With PET-OMat-S (machine-learned potential), we obtain for Ta2Se3 (P21/m) (under biaxial strain of +3% in the (001) plane, other dimensions fixed) an E_strain of 14.53 meV/atom and an average in-plane stress (σxx + σyy)/2 (tensile > 0) of 3.425 GPa.
With PET-OMat-S (machine-learned potential), we obtain for ordered W1.5Mo0.5CuAl5 (P4/mmm) (-1% (001) biaxial strain) an E_strain of 3.198 meV/atom and an average in-plane stress (σxx + σyy)/2 (tensile > 0) of -3.486 GPa.
Calculations on Ni2LaGe (Cmcm) (-1.6% (001) biaxial strain) with CHGNet 0.3.0 (machine-learned potential) yield an E_strain of 2.176 meV/atom and an average in-plane stress (σxx + σyy)/2 (tensile > 0) of -1.270 GPa.
With GFN1-xTB (tight binding), we obtain for ordered Si0.5Sn0.5 (I-4) (under biaxial strain of +1.6% in the (001) plane, other dimensions fixed) an E_strain of 5.720 meV/atom and an average in-plane stress (σxx + σyy)/2 (tensile > 0) of 2.100 GPa.
Calculations on wurtzite-derived Mg2PN3 (uniaxial strain ε = -1.2% along [010]) with PET-OMAD-S (machine-learned potential) yield an E_strain of 0.904 meV/atom and a σ (uniaxial, tension positive) of -2.038 GPa.
With DFT-PBEsol, we obtain for NbW4Mo5 (P4/mmm) (+2% uniaxial strain along [001], other dimensions held) (remark: doubtful) an E_strain of 9.344 meV/atom.
Calculations on 6H-ZnS (+2% (10-10) biaxial strain) with PET-OMat-S (machine-learned potential) yield an E_strain of 6.467 meV/atom and an average in-plane stress (σxx + σyy)/2 (tensile > 0) of 2.519 GPa.
With DFT-r2SCAN, we obtain for ordered In0.75Al0.25Sb0.25P0.5As0.25 (Ima2) (-2% (001) biaxial strain) an E_strain of 6.278 meV/atom and an average in-plane stress (σxx + σyy)/2 (tensile > 0) of -1.882 GPa.
Calculations on ordered Ba0.75Sr0.25Mg (P4/mmm) (uniaxial strain ε = +3% along [001]) with DFT-r2SCAN (remark: doubtful) yield an E_strain of 1.383 meV/atom.
Calculations on NiCo2Mo3Si3 (P3m1) (uniaxial strain ε = -1% along [1-100]) with PET-OMat-S (machine-learned potential) yield an E_strain of 0.369 meV/atom and a σ (uniaxial, tension positive) of -0.830 GPa.
Calculations on In3Al2P3As2 (R3m) (-2.4% biaxial strain in the (0001) plane) with PET-OMat-S+D3(BJ) (machine-learned potential) yield an E_strain of 12.86 meV/atom and an average in-plane stress (σxx + σyy)/2 (tensile > 0) of -3.591 GPa.
Calculations on InTi2N MAX phase (under biaxial strain of +3% in the (0001) plane, other dimensions fixed) with PET-OMAD-S (machine-learned potential) yield an E_strain of 22.14 meV/atom and an average in-plane stress (σxx + σyy)/2 (tensile > 0) of 7.870 GPa.
Calculations on Al2In4NAs5 (P3m1) (-1% (0001) biaxial strain) with N12 yield an E_strain of 2.135 meV/atom and an average in-plane stress (σxx + σyy)/2 (tensile > 0) of -1.359 GPa.
Calculations on rock-salt CdO (uniaxial strain ε = +0.75% along [001]) with DFT (LDA) yield an E_strain of 0.324 meV/atom and a σ (uniaxial, tension positive) of 1.075 GPa.
Calculations on ordered Sn0.125Ge0.8125Si0.0625 (P3m1) ([0001]–[11-20] shear strain: +5.4%) with DFT-r2SCAN yield an E_strain of 8.944 meV/atom and a shearing stress (τ) of 2.188 GPa.
Calculations on CrV3P4 (Pm) (-1% biaxial strain in the (001) plane) with HSEsol yield an E_strain of 2.701 meV/atom and an average in-plane stress (σxx + σyy)/2 (tensile > 0) of -3.526 GPa.
Calculations on NbHf3O8 (P-4m2) (under biaxial strain of -2.25% in the (001) plane, other dimensions fixed) with DFT-PBEsol yield an E_strain of 23.66 meV/atom and an average in-plane stress (σxx + σyy)/2 (tensile > 0) of -16.16 GPa.
With vdW-DF2, we obtain for Bi2O2Se (I4/mmm) ([001]–[100] shear strain: +2.25%) an E_strain of 0.089 meV/atom and a shearing stress (τ) of 0.051 GPa.
Calculations on Cd6S2SeTe3 (P3m1) (-0.8% (10-10) biaxial strain) with DFT-r2SCAN yield an E_strain of 1.022 meV/atom and an average in-plane stress (σxx + σyy)/2 (tensile > 0) of -0.549 GPa.
With DFT-PBEsol, we obtain for BaLaZnNbO6 (P1) (-2% uniaxial strain along [001]) an E_strain of 2.981 meV/atom and a σ (uniaxial, tension positive) of -3.548 GPa.
With DFT-PBEsol, we obtain for LuY3La2O9 (P3m1) (-3.6% uniaxial deformation along [0001], cell otherwise fixed) an E_strain of 9.915 meV/atom and a σ (uniaxial, tension positive) of -6.120 GPa.
Calculations on ordered AlP0.125As0.625Sb0.25 (R3m) (+1% (11-20) biaxial strain) with GFN1-xTB (tight binding) yield an E_strain of 1.566 meV/atom and an average in-plane stress (σxx + σyy)/2 (tensile > 0) of 1.131 GPa.
With DFT-PBEsol, we obtain for InCs2Sb (P21/m) (+1% uniaxial deformation along [010], cell otherwise fixed) an E_strain of 0.440 meV/atom and a σ (uniaxial, tension positive) of 0.295 GPa.
With DFT-PBEsol, we obtain for GaCoGe (P4/nmm) (under biaxial strain of +2.4% in the (001) plane, other dimensions fixed) (remark: doubtful) an E_strain of 13.31 meV/atom.
With DFT-PBEsol, we obtain for ordered GaTe0.5Se0.5 (Ima2) (-1.5% (001) biaxial strain) an E_strain of 2.714 meV/atom and an average in-plane stress (σxx + σyy)/2 (tensile > 0) of -1.141 GPa.
Calculations on GeSi7 (Cm) (-0.8% biaxial strain in the (010) plane) with Tersoff (force field) yield an E_strain of 1.633 meV/atom and an average in-plane stress (σxx + σyy)/2 (tensile > 0) of -1.608 GPa.
Calculations on Hf2CuCeN4 (Cmcm) (+0.8% (001) biaxial strain) with MACE-MPA-0 (machine-learned potential) yield an E_strain of 1.874 meV/atom and an average in-plane stress (σxx + σyy)/2 (tensile > 0) of 3.028 GPa.
Calculations on AlGa6PSb6 (Imm2) (-1% (001) biaxial strain) with PET-OMat-S (machine-learned potential) yield an E_strain of 1.466 meV/atom and an average in-plane stress (σxx + σyy)/2 (tensile > 0) of -0.831 GPa.
With PET-MAD-S 1.6 (machine-learned potential), we obtain for Sn4Co (P4/nbm) (+1% (001) biaxial strain) an E_strain of 2.428 meV/atom and an average in-plane stress (σxx + σyy)/2 (tensile > 0) of 1.570 GPa.
Calculations on Sn3TiS7Se (R3m) (uniaxial strain ε = +1% along [0001]) with DFT-r2SCAN yield an E_strain of 0.555 meV/atom and a σ (uniaxial, tension positive) of 0.857 GPa.
With PET-OMat-S (machine-learned potential), we obtain for ordered In0.75Ga0.25As0.5Sb0.5 (Pmm2) (uniaxial strain ε = +1% along [010]) an E_strain of 0.587 meV/atom and a σ (uniaxial, tension positive) of 0.597 GPa.
Calculations on BiBa2KO5 (Immm) (-1.5% (010) biaxial strain) with DFT-r2SCAN yield an E_strain of 4.628 meV/atom and an average in-plane stress (σxx + σyy)/2 (tensile > 0) of -2.664 GPa.